At the DFT (PBE) level, As substituting for Sb in rhombohedral Sb (R-3m) (6.25% As) (remark: doubtful: the k-mesh, or the interpolation on it, may be too coarse) shows a near-Fermi-level density of states (DOS, window half-width ≈ 0.4 eV) of 0.197 states/eV per atom.
According to DFT (PBE), Ba2FeTaO6 (No. 123) has a near-Fermi-level density of states (DOS, window half-width ≈ 0.4 eV) of 0.245 states/eV per atom, an electron spin polarization in an energy window around E_F of -37.72 % and a highest spin moment of any atom of 3.105 Bohr magnetons.
At the DFT (r2SCAN) level, Ta2Nb3CN4 (No. 156) shows a near-Fermi-level density of states (DOS, window half-width ≈ 0.4 eV) of 0.279 states/eV per atom.
According to optB88-vdW, Ga substituting for Si (site 1 of 2) in Sr3LaSi8 (R32) (1 in 16) has a near-Fermi-level density of states (DOS, window half-width ≈ 0.4 eV) of 0.299 states/eV per atom.
According to DFT (PBE), ZrTa3C4 (No. 11) has a near-Fermi-level density of states (DOS, window half-width ≈ 0.4 eV) of 0.297 states/eV per atom.
At the WC level, Ru3Ti2Al (P-3m1) shows a near-Fermi-level density of states (DOS, window half-width ≈ 0.4 eV) of 0.452 states/eV per atom.
According to DFT (PBEsol), In6N5P (No. 156) has a near-Fermi-level density of states (DOS, window half-width ≈ 0.4 eV) of 0.068 states/eV per atom.
At the DFT (r2SCAN) level, hcp Al (remark: doubtful) shows a near-Fermi-level density of states (DOS, window half-width ≈ 0.4 eV) of 0.410 states/eV per atom.
At the DFT (r2SCAN) level, Si5C (No. 187) shows a near-Fermi-level density of states (DOS, window half-width ≈ 0.4 eV) of 0.104 states/eV per atom.
At the optB88-vdW level, NbMoSe4 (P-6m2) (remark: doubtful) shows a near-Fermi-level density of states (DOS, window half-width ≈ 0.4 eV) of 0.406 states/eV per atom.
According to DFT (PBEsol), a B_C center (site 6 of 6) in MoSi5C6 (No. 8) (1 in 18) has a near-Fermi-level density of states (DOS, window half-width ≈ 0.4 eV) of 0.218 states/eV per atom.
According to PBE+D3(BJ), a V_Zr[0] center in Hf2ZrSe3Te3 (No. 156) (36-atom cell) has a near-Fermi-level density of states (DOS, window half-width ≈ 0.4 eV) of 0.275 states/eV per atom.
At the DFT (PBEsol) level, a neutral Pt vacancy in Fe2PtNi (Cmmm) (32-atom cell) shows a near-Fermi-level density of states (DOS, window half-width ≈ 0.4 eV) of 0.841 states/eV per atom, an electron spin polarization in an energy window around E_F of -40.33 %, a cell spin magnetic moment of 51.44 Bohr magnetons and a highest spin moment of any atom of 2.760 Bohr magnetons.
At the rev-vdW-DF2 level, a V_Se[0] center (next to 3 W) in WSnS2Se2 (No. 156) (24-atom cell) shows a near-Fermi-level density of states (DOS, window half-width ≈ 0.4 eV) of 0.387 states/eV per atom.
According to DFT (PBEsol), LaYPt4Si4 (Cmmm) has a near-Fermi-level density of states (DOS, window half-width ≈ 0.4 eV) of 0.366 states/eV per atom.
According to RPBE, a Pd_Rh center in RhCd2 (No. 123) (under -0.8% of biaxial strain in the (001) plane, 25% Pd) has a near-Fermi-level density of states (DOS, window half-width ≈ 0.4 eV) of 0.311 states/eV per atom.
According to DFT (PBE), a Sc_Zr center in Zr2CSn MAX phase (6.25% Sc) has a near-Fermi-level density of states (DOS, window half-width ≈ 0.4 eV) of 0.387 states/eV per atom.
According to DFT (r2SCAN), a V_Bi[0] center in KBi2 (No. 227) (24-atom cell) (remark: doubtful: the k-mesh, or the interpolation on it, may be too coarse) has a near-Fermi-level density of states (DOS, window half-width ≈ 0.4 eV) of 0.270 states/eV per atom.
At the DFT (PBE) level, a V_Se[0] center in ordered HfS1.5Se0.5 (No. 156) (24-atom cell) (remark: doubtful) shows a near-Fermi-level density of states (DOS, window half-width ≈ 0.4 eV) of 0.273 states/eV per atom.
At the DFT (PBE) level, a V_Al[0] center in Hf4AlN3 (No. 194) (48-atom cell) shows a near-Fermi-level density of states (DOS, window half-width ≈ 0.4 eV) of 0.317 states/eV per atom.
At the DFT (PBEsol) level, Si7C (No. 215) shows a near-Fermi-level density of states (DOS, window half-width ≈ 0.4 eV) of 0.103 states/eV per atom, a modulus of rigidity (Hill average) of 69.70 GPa, a VRH-averaged elastic modulus E of 172.7 GPa, a ΔE_mix vs. Fd-3m C and Fd-3m Si of 171.9 meV per atom, a Poisson's ratio (Voigt–Reuss–Hill average) of 0.239 and a Vickers hardness (empirical model) of 10.53 GPa.
At the LAK level, C substituting for O (6-fold site) in tetragonal YBa2Cu3O6 (P4/mmm) (16.7% C) shows a near-Fermi-level density of states (DOS, window half-width ≈ 0.4 eV) of 0.324 states/eV per atom.
According to AM05, Si3C (No. 166) has a near-Fermi-level density of states (DOS, window half-width ≈ 0.4 eV) of 0.171 states/eV per atom.
At the DFT (LDA) level, Zr3TaC4 (No. 221) shows a near-Fermi-level density of states (DOS, window half-width ≈ 0.4 eV) of 0.222 states/eV per atom.